Simulation summary

Compound  Space group  Case  Method  Remark  Result
Zr  Fm-3m  -  r2SCAN  -  DOS near E_F (about ±0.2 eV) 1.417 states/eV per atom; ⟨v_F⟩ 4.954 10⁵ m/s; energy relative to the P6/mmm phase 70.65 meV per atom
AuCu3-type YIn3  Pm-3m  -  PET-OMat-S (machine-learned potential)  -  polycrystalline shear modulus in the Voigt-Reuss-Hill approximation 17.97 GPa; isotropic Young's modulus in the Voigt–Reuss–Hill (VRH) scheme 48.16 GPa; stiffness matrix element C11 67.78 GPa; stiffness matrix element C12 41.23 GPa; stiffness matrix element C44 22.02 GPa; ν_H 0.340
CdF2  -  sheet, +3.2% uniaxial strain along a shortest lattice vector, other dimensions held  PBE  -  softest optical mode frequency at q = 0 (negative if unstable) 219.7 cm^-1
bismuth iodide BiI₃  C2/m, No. 12  -  PBE+D3(BJ)  -  average of the 2 shortest interatomic distances from the I site 3.094 Å
Mn₂Sb₂Te₅  P-3m1, No. 164  spins alternating (10-11) planes  LDA  -  total magnetic moment per atom 0.00 μB/atom
molybdenum zirconium titanium silicide MoZr₂TiSi₈  Amm2, No. 38  +3.6% shear strain between [100] and [001]  PBEsol  -  DOS near E_F (about ±0.4 eV) 0.452 states/eV per atom; E_strain 6.178 meV per atom; stress in shear 3.683 GPa
Pb₆Ge₅Sn  P3m1, No. 156  -  MS2  doubtful: it includes the strain energy of another functional's geometry  formation energy 0.21 eV per atom
tin tungsten oxide SnWO₅  Pm, No. 6  -  HSE06@PBE  -  theoretical band gap E_g 2.16 eV
K4Cl3Br  R-3m  -  HSE06  -  theoretical E_g (direct) 5.914 eV
CsGeI₂Br  P4/mmm, No. 123  -  r2SCAN+D3(BJ)  -  direction-averaged hole mass m_h (harmonic mean) 0.049 m_0
ScPb2TaO6  Pmm2  +2% uniaxial strain along [001]  PBE  doubtful  direction-averaged hole mass m_h (harmonic mean) 0.622 m_0
sodium gold telluride NaAuTe  P6₃/mmc, No. 194  +1% uniaxial strain along [0001]  vdW-DF  -  softest optical mode frequency at q = 0 (negative if unstable) -41.76 cm^-1